With DFT-LDA, we obtain for TaSe2H in R3m a c13 of 12.05 GPa, a c33 of 45.02 GPa, a c44 of 15.18 GPa and a Poisson's ratio (Voigt–Reuss–Hill average) of 0.226.

Calculations on MgY2HfO6 in R-3 with GGA-PBEsol yield a c13 of 37.29 GPa, a c33 of 122.8 GPa, a c44 of 47.40 GPa, a Poisson's ratio (Voigt–Reuss–Hill average) of 0.243, an aggregate compressional wave velocity VP of 5.673 km/s and a transverse elastic wave velocity in the polycrystal of 3.307 km/s.

Calculations on SrMg5Sb4 in P-3m1 with r²SCAN yield a c13 of 21.77 GPa, a c33 of 80.12 GPa, a c44 of 18.08 GPa, a Poisson's ratio (Voigt–Reuss–Hill average) of 0.297, an aggregate compressional wave velocity VP of 4.186 km/s and a transverse elastic wave velocity in the polycrystal of 2.250 km/s.

Calculations on LiLaSn2O6 in R3 with GGA-PBEsol yield a c13 of 88.06 GPa, a c33 of 204.9 GPa, a c44 of 64.10 GPa, a Poisson's ratio (Voigt–Reuss–Hill average) of 0.293, an aggregate compressional wave velocity VP of 5.862 km/s and a transverse elastic wave velocity in the polycrystal of 3.169 km/s.

With HSE, we obtain for ZrNb2Mo in P4/mmm a c13 of 105.8 GPa, a c33 of 230.1 GPa, a c44 of 44.18 GPa, a Poisson's ratio (Voigt–Reuss–Hill average) of 0.344, an aggregate compressional wave velocity VP of 5.266 km/s and a transverse elastic wave velocity in the polycrystal of 2.565 km/s.

Calculations on LiGaSn2O6 in R3 with GGA-PBEsol yield a c13 of 80.60 GPa, a c33 of 232.0 GPa, a c44 of 80.53 GPa, a Poisson's ratio (Voigt–Reuss–Hill average) of 0.260, an aggregate compressional wave velocity VP of 6.392 km/s and a transverse elastic wave velocity in the polycrystal of 3.642 km/s.

Calculations on YRh2Sn in I4/mmm with GGA-PBEsol yield a c13 of 135.0 GPa, a c33 of 197.8 GPa, a c44 of 68.77 GPa, a Poisson's ratio (Voigt–Reuss–Hill average) of 0.338, an aggregate compressional wave velocity VP of 4.843 km/s and a transverse elastic wave velocity in the polycrystal of 2.397 km/s.

Calculations on MgScSe2 in P4/mmm with GGA-PBEsol yield a c13 of 30.21 GPa, a c33 of 153.2 GPa, a c44 of 24.46 GPa, a direction-averaged ωp of 4.566 eV, a bare in-plane plasma frequency ωp,ab of 4.713 eV and a Drude plasma frequency for light polarized along c of 4.259 eV.

With GGA-PBEsol, we obtain for AuCu2VSe4 in P-42m a c13 of 21.42 GPa, a c33 of 80.78 GPa, a c44 of 16.22 GPa, a Poisson's ratio (Voigt–Reuss–Hill average) of 0.277, an aggregate compressional wave velocity VP of 3.246 km/s and a transverse elastic wave velocity in the polycrystal of 1.804 km/s.

Calculations on AlSiSe in R-3m with rVV10 yield a c13 of 14.44 GPa, a c33 of 49.10 GPa, a c44 of 10.92 GPa and a Poisson's ratio (Voigt–Reuss–Hill average) of 0.263.

With DFT-LDA, we obtain for FrInTe2 in P6_3/mmc a c13 of 22.08 GPa, a c33 of 59.72 GPa, a c44 of 14.82 GPa, a Poisson's ratio (Voigt–Reuss–Hill average) of 0.320, an aggregate compressional wave velocity VP of 2.696 km/s and a transverse elastic wave velocity in the polycrystal of 1.389 km/s.

Calculations on HfTaNb in I4mm with HSE yield a c13 of 108.7 GPa, a c33 of 226.8 GPa, a c44 of 45.92 GPa, a Poisson's ratio (Voigt–Reuss–Hill average) of 0.327, an aggregate compressional wave velocity VP of 4.101 km/s and a transverse elastic wave velocity in the polycrystal of 2.078 km/s.